Relaxed structures from a DFT study of the aqueous cleavage of the Si-N bond of Si(NHSiH3)(NH2)2-NHSiH3 (a cluster model of silicon nitride) by F⁻ with NH4⁺; 3 further explicit waters, its parts already together

They can include metastable forms and fragments. Learned potentials proposed many of the starting structures.

The reactants' complex (1 F, 22 H, 5 N, 3 O and 3 Si atoms, singlet), relaxed in B3LYP-D4 in a continuum of water:
34
pbc="F F F"
N 0.871 0.214 1.875
Si -0.038 -0.869 0.866
N -1.69 -0.587 1.308
N 0.133 -0.518 -0.798
Si 1.2 -1.292 -1.912
N 0.568 -2.473 1.086
Si 1.797 -3.025 2.167
F -1.38 1.62 -2.157
N 0.146 2.86 0.892
O -2.433 -0.489 -3.279
O -2.471 1.955 0.215
O 0.836 2.921 -1.879
H 0.661 0.212 2.875
H 1.886 0.208 1.759
H -1.892 -0.563 2.309
H -2.377 -1.2 0.864
H -0.408 0.264 -1.19
H 0.771 -2.671 -2.273
H 1.233 -0.479 -3.153
H 2.584 -1.397 -1.377
H 0.501 1.968 1.324
H 2.006 -4.474 1.92
H 1.436 -2.837 3.598
H 3.081 -2.307 1.951
H -0.884 2.749 0.774
H 0.366 3.666 1.482
H 0.56 2.972 -0.059
H 0.109 -3.209 0.546
H -2.301 -1.192 -2.625
H -2.029 0.318 -2.859
H -2.133 1.851 -0.714
H -2.265 1.082 0.634
H 1.558 2.319 -2.112
H -0.002 2.404 -2.059

The products' complex (1 F, 22 H, 5 N, 3 O and 3 Si atoms, singlet), relaxed in B3LYP-D4 in a continuum of water:
34
pbc="F F F"
N 1.787 2.319 -0.017
Si 0.698 0.951 0.092
N 0.348 1.448 1.986
N 1.303 -0.59 0.625
Si 1.865 -1.868 -0.385
N -1.964 0.778 -2.77
Si -2.552 -0.848 -2.981
F 1.029 0.518 -1.548
N -2.083 -1.559 0.95
O 4.213 1.313 1.025
O -1.175 -0.697 3.37
O -0.94 1.149 -0.167
H 1.624 3.133 0.573
H 2.018 2.631 -0.959
H 1.209 1.565 2.528
H -0.164 2.332 2.054
H 1.265 -0.817 1.616
H 0.842 -2.389 -1.33
H 3.064 -1.512 -1.187
H 2.248 -2.992 0.514
H -1.14 1.029 -3.321
H -1.458 -1.779 -2.619
H -2.998 -1.17 -4.366
H -3.706 -1.029 -2.069
H -1.591 -2.355 0.538
H -3.082 -1.721 0.81
H -1.822 -0.73 0.409
H -0.218 0.737 2.483
H 3.995 0.399 1.259
H 3.363 1.671 0.645
H -1.53 -1.101 2.516
H -0.535 -1.342 3.708
H -2.659 1.52 -2.882
H -1.254 1.006 -1.098

An intermediate (1 F, 22 H, 5 N, 3 O and 3 Si atoms, singlet), relaxed in B3LYP-D4 in a continuum of water:
34
pbc="F F F"
N -1.826 -0.202 -1.021
Si -0.241 -1.29 -0.512
N 0.592 -0.729 -1.955
N -1.219 -2.733 -0.533
Si -0.678 -4.331 -0.18
N -0.065 -0.354 0.946
Si 1.155 -0.577 2.141
F 1.149 -2.241 -0.07
N -0.001 3.189 2.216
O -1.223 2.529 -1.814
O 0.927 3.327 -0.389
O 2.478 1.151 -1.124
H -2.541 -0.203 -0.288
H -1.604 0.792 -1.224
H 0.048 -0.323 -2.715
H 1.253 -1.396 -2.352
H -2.206 -2.659 -0.766
H -0.158 -4.499 1.203
H 0.373 -4.829 -1.107
H -1.856 -5.231 -0.323
H -0.701 0.422 1.117
H 0.906 0.416 3.221
H 2.538 -0.341 1.64
H 1.141 -1.924 2.768
H -2.281 -0.567 -1.863
H -0.829 2.593 2.283
H -0.278 4.115 2.549
H 0.673 2.823 2.893
H -0.451 2.873 -1.287
H 1.519 2.558 -0.567
H -1.931 3.175 -1.676
H 0.633 3.243 0.566
H 2.915 0.736 -0.364
H 1.786 0.485 -1.413

An intermediate (1 F, 22 H, 5 N, 3 O and 3 Si atoms, singlet), relaxed in B3LYP-D4 in a continuum of water:
34
pbc="F F F"
N -2.325 0.068 -0.676
Si -0.751 -0.764 -0.239
N 0.041 -0.297 -1.752
N -1.367 -2.4 -0.089
Si -0.479 -3.835 0.232
N -0.521 0.205 1.202
Si 0.619 -0.021 2.464
F 0.906 -1.537 0.217
N 0.465 3.331 0.222
O 1.997 1.566 -1.246
O 3.403 -0.701 -0.222
O -1.973 2.709 -0.927
H -2.132 1.692 -0.836
H -2.743 -0.288 -1.538
H -0.582 -0.004 -2.504
H 0.694 -0.984 -2.126
H -2.363 -2.522 -0.258
H 0.58 -4.148 -0.766
H -1.453 -4.966 0.177
H 0.156 -3.896 1.576
H -1.233 0.91 1.378
H 0.24 0.921 3.559
H 2.023 0.308 2.103
H 0.627 -1.385 3.057
H -3.043 -0.041 0.044
H 0.478 3.203 1.238
H 0.727 4.299 0.008
H 1.144 2.669 -0.239
H 2.652 0.956 -0.847
H 3.738 -1.191 -0.987
H 1.235 0.942 -1.466
H 2.496 -1.057 -0.069
H -0.501 3.132 -0.154
H -2.755 3.127 -0.537

An intermediate (1 F, 22 H, 5 N, 3 O and 3 Si atoms, singlet), relaxed in B3LYP-D4 in a continuum of water:
34
pbc="F F F"
N -1.237 -0.791 -1.987
Si -0.739 0.177 -0.616
N -0.561 -0.596 0.952
N -0.309 1.85 -0.823
Si -1.366 3.199 -0.642
N 1.21 -0.344 -1.01
Si 1.789 -2.039 -0.922
F -2.376 0.588 -0.274
N 0.897 2.374 2.489
O -1.208 -3.288 1.321
O 2.754 1.094 0.942
O -2.151 -3.405 -1.324
H -2.126 -0.502 -2.393
H -0.576 -0.952 -2.744
H -1.247 -0.271 1.633
H 0.357 -0.544 1.393
H 0.659 2.093 -1.019
H -2.495 3.206 -1.61
H -0.556 4.424 -0.888
H -1.956 3.321 0.718
H 1.427 0.042 -1.937
H 1.792 -2.43 0.501
H 3.165 -2.09 -1.466
H 0.894 -2.899 -1.718
H -0.01 1.929 2.334
H 2.088 1.557 1.544
H 1.062 2.371 3.499
H 1.791 0.216 -0.345
H -0.942 -2.336 1.163
H -0.374 -3.761 1.458
H 3.216 0.463 1.514
H 0.795 3.353 2.213
H -1.813 -2.503 -1.562
H -1.854 -3.508 -0.394
